(110) surface of molybdenum with a 2×1 superstructure of oxygen in threefold hollows at half-monolayer coverage, surface Mo atom (bonded to O and 10 Mo, and to S of the adsorbate; 1.1 Å below the adsorbate-free surface's top heavy atom) beside intact adsorbed H2S, coverage 0.89 per nm²; RPBE ΔSCF on r²SCAN+rVV10 geometries (remark: at best metastable, as a reacted form is lower); Mo 3d5/2 XPS peak position on a Fermi-referenced binding-energy scale calibrated with one measured line 228.02 eV; XPS chemical shift of Mo 3d5/2 from the substrate component 0.13 eV